Simulation summary

## Mg2Cl3Br (space group P3m1)
PBE+D3(BJ) results
lowest optical phonon at the zone centre (negative if imaginary): 25.99 cm⁻¹
mean electronic relative permittivity: 3.030

## NiSiC (space group F-43m)
DFT-PBEsol results
lattice constant a: 5.004 Å
density: 5.237 g/cm³
mean distance to the nearest neighbour: 2.167 Å

## Hg2Sn2S3Te (space group Pmmm)
BLYP results
remark: doubtful: it includes the strain energy of another functional's geometry
formation energy: -0.36 eV per atom

## InAlC (space group F-43m)
PBE+D3 results
lowest optical phonon at the zone centre (negative if imaginary): -129.9 cm⁻¹

## ilmenite-type MgSiO3, -2% uniaxial strain parallel to [0001]
DFT-PBEsol results
mean transverse strain: 0.289 %

## LaLuAl2O6 (space group P-3m1), biaxially strained by +1.5% in the (11-20) plane
DFT-PBE results
hole mass (harmonic mean over directions): 1.900 m_e
energy relative to the unstrained cell: 3.535 meV/atom
mean in-plane stress, positive in tension: 3.092 GPa

## GaAlAs2 (space group Pmc21)
DFT-PBEsol results
density: 4.452 g/cm³
mean distance to the nearest neighbour: 2.457 Å

## W2Ta2SSe7 (space group P3m1)
PBE+D3(BJ) results
formation energy: -0.72 eV per atom

## Al4P3As (space group Amm2), +2% biaxial (001) strain at constant perpendicular cell length
DFT (LDA) results
calculated band gap: 1.33 eV

## Sr2RuBiO6 (space group P4/mmm)
SevenNet-l3i5 (machine-learned potential) results
volume: 14.7 Å³ per atom

## MoZrCrN3 (space group P3m1)
AM05 results
remark: not the ground state
magnetic moment: 0.00 μB per atom

## MoSiC2 (space group P63mc)
PW91 results
volume: 11.8 Å³ per atom